Simulation summary

## zinc-blende MgTe, temperature: 300
derived from AMSET without the carriers' screening of phonons (r²SCAN's bands fitted to HSE06's, with spin-orbit coupling), and from the phonons' Boltzmann equation (r²SCAN) results
maximum n-type thermoelectric figure of merit at 600 K (κL scaled from 300 K): 0.040

## As2Te2Se in P21/c, temperature: 300
derived from AMSET without the carriers' screening of phonons (r²SCAN's bands fitted to HSE06's, with spin-orbit coupling), and from the phonons' Boltzmann equation (r²SCAN+rVV10) results
maximum n-type thermoelectric figure of merit at 600 K (κL scaled from 300 K): 1.10

## Ag2Al2Te3S in C2
derived from AMSET without the carriers' screening of phonons (r²SCAN's bands fitted to HSE06's, with spin-orbit coupling), and from the phonons' Boltzmann equation (r²SCAN+rVV10) results
maximum n-type thermoelectric figure of merit at 600 K (κL scaled from 300 K): 0.56

## In4Se3 in Pnnm, temperature: 300
derived from AMSET without the carriers' screening of phonons (r²SCAN's bands fitted to HSE06's, with spin-orbit coupling), and from the phonons' Boltzmann equation (r²SCAN+rVV10) results
maximum n-type thermoelectric figure of merit at 600 K (κL scaled from 300 K): 0.58